Computed values

DFT-PBEsol run on W3GeSi5, (110) film, about 9 Å thick, with Pt for the outermost Ge finished: work function = 4.68 eV
DFT (r2SCAN) run on ordered ScTa0.5Nb0.5Ge, (001) slab, slab thickness of about 15 Å finished: work function = 2.52 eV
r²SCAN+rVV10 run on (1 0 1)-oriented CoNb2 surface (I4/mcm), 3.8 Å thin film finished: work function = 4.09 eV
hybrid DFT (HSE06) run on Mg3YSc3, (0001) film, about 13 Å thick (on the ordered crystal's own axes), with Cd for the outermost Mg (remark: doubtful: this k-mesh is coarse for a metal) finished: work function = 3.85 eV
hybrid DFT (HSE06) run on (1 0 0)-oriented CaGe2PtZn surface (I-4m2), 4.2 Å thin film finished: work function = 3.68 eV
HISS run on La3FeAl3Si2 (P-62m), (10-10) surface, 18.3 Å film finished: work function = 2.97 eV
DFT (LDA) run on (11-20)-oriented CoFeNi3 surface (R3m), 6.1 Å thin film finished: work function = 4.29 eV
DFT-PBEsol run on Sc5SnTe5 (C2/m), (100) surface, 6.1 Å film finished: work function = 3.97 eV
DFT (r2SCAN) run on NbNi2Al (P4/mmm), (110) surface, 17.6 Å film finished: work function = 4.42 eV
HSE12s+SOC run on LaNi2Al5 (Immm), (010) surface, 14.0 Å film finished: work function = 4.04 eV
hybrid DFT (HSE06) run on (1 0 0)-oriented B2IrLaRu surface (I-4m2), 5.9 Å thin film finished: work function = 4.09 eV
SCAN+rVV10 run on (3 1 1)-oriented Cu3Au-type Ir3Nb surface, 7.0 Å thin film finished: work function = 4.84 eV
DFT (r2SCAN) run on (0 0 1)-oriented C2Nb5 surface (C2/c), 13.6 Å thin film finished: work function = 3.40 eV
hybrid DFT (HSE06) run on GeSbTe3 (R3m), nanosheet, 3L (remark: doubtful) finished: work function = 5.01 eV
DFT (r2SCAN) run on Se8V3W, neutral Se-site vacancy (v_Se) (site 3 of 4) in a sheet, supercell size: 36 atoms finished: work function = 5.39 eV
DFT-PBEsol run on (0 0 1)-oriented GeRh5Sc6 surface (Immm), 13.7 Å thin film finished: work function = 3.81 eV
DFT (r2SCAN) run on (1 1 0)-oriented Au2Mg3Zr surface (Pmc2_1), 8.1 Å thin film finished: work function = 3.69 eV
DFT (r2SCAN) run on Cl2O2Os, nanosheet finished: work function = 7.28 eV
DFT (r2SCAN) run on (10-10)-oriented Bi2PdY6 surface (P-62m), 7.2 Å thin film finished: work function = 3.12 eV
hybrid DFT (HSE06) run on (1 1 0)-oriented NZr4 surface (Cmce), 11.1 Å thin film finished: work function = 2.91 eV
DFT (r2SCAN) run on (1 1 0)-oriented Co5Ga4Mg surface (P4/mmm), 4.1 Å thin film (remark: doubtful) finished: work function = 4.28 eV
HLE17 run on Sc3Ru2Al (P4/mmm), (101) surface, 12.3 Å film finished: work function = 4.05 eV
DFT (r2SCAN) run on (1 0 0)-oriented Cu5Rh surface (Cmmm), 5.5 Å thin film finished: work function = 4.82 eV
DFT-PBEsol run on (0 1 0)-oriented Cu3In2Pd4 surface (C2/m), 8.1 Å thin film finished: work function = 4.64 eV
DFT-PBEsol run on (1 1 1)-oriented Br6Cs2Tc surface (Fm-3m), 12.1 Å thin film finished: work function = 4.99 eV
r²SCAN+SOC run on LuRhSn (P-62m), (10-10) surface, 13.0 Å film finished: work function = 3.88 eV
DFT (r2SCAN) run on (11-20)-oriented ordered YTe0.5S0.5 surface (R3m), 4.0 Å thin film finished: work function = 3.40 eV
hybrid DFT (HSE06) run on W2Mo3Se10, Ta substituting for Mo (site 3 of 3) in a sheet, 11.1% Ta (remark: doubtful) finished: work function = 5.67 eV
hybrid DFT (HSE06) run on GeTe, neutral Ge-site vacancy (V_Ge) in a sheet, supercell size: 32 atoms (remark: doubtful) finished: work function = 5.38 eV
DFT (r2SCAN) run on (0 0 1)-oriented In5NiPd6 surface (Immm), 6.5 Å thin film (remark: doubtful) finished: work function = 4.33 eV
DFT (LDA) run on (1 1 0)-oriented Mo2TaW surface (P4/mmm), 4.5 Å thin film finished: work function = 4.38 eV
hybrid DFT (HSE06) run on (10-11)-oriented AgPt surface (R-3m), 9.6 Å thin film finished: work function = 4.66 eV